Within r2SCAN+rVV10, initially bare MgO(100), after adsorbing 11.4 HF per nm² (1.41 nm² cell) (remark: a rebuilt layer, which a real surface needn't reach) is found to have a shift of the vacuum level from the unmodified surface, relative to the potential deep in the slab of 0.06 eV.
gaseous CH2CCH2 (10 Pa in 100 Pa of N2) was studied in unimolecular rate theory on ωB97M-V//PBE0-D3(BJ) (remark: this method missed its lab check on main-group rates; faster routes may be missing), where its upper bound on the total one-step unimolecular decomposition rate constant, as log10(k/s⁻¹), at 100 °C equals -36.7, its upper bound on the total one-step unimolecular decomposition rate constant, as log10(k/s⁻¹), at 200 °C equals -25.5, its upper bound on the total one-step unimolecular decomposition rate constant, as log10(k/s⁻¹), at 300 °C equals -18.3 and its upper bound on the total one-step unimolecular decomposition rate constant, as log10(k/s⁻¹), at 400 °C equals -13.3.
the polar Pca2₁ phase of Hf₀.₇₅Zr₀.₂₅O₂ with 6.25 cat.% Ga and compensating vacancies on 1.56% of O sites (zero pressure, one Hf₂₃Zr₇Ga₂O₆₃ SQS) was studied in r2SCAN+rVV10, where its mean static relative permittivity at constant strain equals 23.1, its static k value along the long a-axis at fixed strain equals 19.5, its static relative permittivity εr along the b axis at constant strain equals 23.8 and its εc at fixed strain (static, polar axis) equals 25.9.
Substitutional boron on the silicon site (B_Si) in tetragonal hafnium silicate (HfSiO₄) (I4₁/amd, No. 141) was studied in DD-RSH-CAM (remark: a charge may not be stable; this method missed its lab check), where its transition level ε(3+/2+) measured from the VBM equals 0.30 eV and its transition level ε(3+/2+) measured down from the CBM equals 8.56 eV.
The band of the Si-H stretch of SiH bonded to three Si (2 modes per cell) at the reacting site after the step Si-H* + Hf(NEtMe)4 → Si-Hf(NEtMe)3* + HNEtMe on H–Si(100)(2×1) with one Si–H bond per dimer atom (cell area 1.2 nm²) was studied in r2SCAN+rVV10 (remark: the product may have lower forms), where its intensity-weighted band center in the harmonic approximation equals 2133 1/cm, its fundamental frequency in the Morse oscillator model equals 2052 1/cm and its harmonic wavenumber after deuteration (H → D) equals 1534 1/cm.
An O atom (bonded to 2 In and 2 Zn; 3.36 Å from the defect) at an O vacancy holding one H (charge -1; as H on metal; the missing O was bonded to 2 In and 2 Zn; nearest metals In at 1.7 Å, Zn at 1.8 Å, In at 2.1 Å, Zn at 2.3 Å and Ga at 3.4 Å) in a-InGaZnO₄ at a low density of 5.24 g/cm³ was studied in LAK on r2SCAN geometries (remark: such values missed their lab check; a learned potential made the glass; it may ionize in a larger cell; metals trap two of the electrons, and in HSE06 such forms are almost never as stable as charge +1), where its ¹⁷O NMR quadrupolar coupling parameter C_Q equals 1.84 MHz.
The reaction SiHCl* → SiCl* + H* (decomposition of an adsorbed fragment; the group's H moves to a surface Ge atom that is bonded to its site) bridging neighbouring atoms of two dimers in one row (Ge and Ge) on Ge-terminated Si(001)-(2×1), clean apart from the reaction site, with Ge as the top atomic layer (2.36 nm² surface cell) was studied in transition-state theory on r2SCAN+rVV10 (remark: this method missed its lab check on barriers; a state with two lone dangling bonds may have a lower, spin-polarized form), where its log10 of the rate constant in s⁻¹ from the start of the path at 400 °C equals 6.3, its log10 of the rate constant in s⁻¹ from the start of the path at 600 °C equals 8.0, its log10 of the rate constant in s⁻¹ from the start of the path at 800 °C equals 9.0 and its log10 of the rate constant in s⁻¹ from the start of the path at 1000 °C equals 9.7.
Within DFT (PBEsol), Ruddlesden-Popper Ba3Ti2O7 (stress-free, space group Fmm2, the ideal Ruddlesden-Popper cell's axes a ≤ b) (remark: not checked against measurements; functionals disagree on how polar it is; the cell is polar, so this may be a frozen ferroelectric's response) is found to have an ionic polarization calculated from formal charges of 12.5 μC/cm².
Within PBEsol ΔSCF on r2SCAN+rVV10 geometries, a C atom (bonded to 2 H, C and Al; C-C 1.54 Å, C-Al 1.98 Å) of intact adsorbed Al(iBu)3 on α-cristobalite SiO2(101) with 4.9 single silanols per nm² (coverage 0.61 per nm²) (remark: not checked against measurements) is found to have a core-level C 1s binding-energy shift (relative to C bonded to 2 H, C and Al in gaseous Al(iBu)3) of -0.94 eV.
A Mo atom (in ClMoO2; bonded to 2 O and Cl, and to N of the surface) of the adsorbed product of the step N-H* + MoO2Cl2 → N-MoO2Cl* + HCl on (111) surface of TiN with a full NH overlayer where the next nitrogen layer would lie (adsorption density 1.08 nm⁻²) was studied in PBEsol ΔSCF on r2SCAN+rVV10 geometries (remark: its lab check passed, but had no case like this; an idealized termination; its calibration, in a metal, may not carry over; the product may have lower forms; less sure for a transition metal in a compound), where its binding energy of the Mo 3d5/2 photoemission line (zero at the Fermi level, calibrated using one measured line) equals 230.27 eV.
Within DFT-LDA, layered hexagonal phase of AlN with a lutetium cation fraction of 8.33%, constrained to stay flat (zero pressure, one Al₄₄Lu₄N₄₈ SQS) (remark: not checked against measurements) is found to have a lattice constant a of 3.326 Å and a unit-cell parameter c of 4.171 Å.
Interstitial N in 4H-SiC (P63mc) (4H polytype, charge 0, Cs symmetry, local vibrational mode: the 4th highest of 4, in a phonon gap) was studied in r2SCAN meta-GGA, where its kinetic energy distribution (KED) fraction for the N atom in the defect equals 0.16, its kinetic energy fraction of the mode localized on a C neighbor at 1.38 Å from the defect N equals 0.14, its kinetic energy fraction of the mode localized on a Si neighbor at 1.68 Å from the defect N equals 0.12, its kinetic energy fraction of the mode localized on a Si neighbor at 1.71 Å from the defect N equals 0.11, its kinetic energy fraction of the mode localized on a C atom near the defect equals 0.07 and its fraction of the mode's kinetic energy on a nearby Si atom (larger contribution of 2 such atoms) equals 0.07.